Computed values

We ran r2SCAN+rVV10 on an adatom of Mo on free-standing monolayer MoS2 (2H) under 2% biaxial tension and found that its stable charge state at midgap Fermi level is 1 e.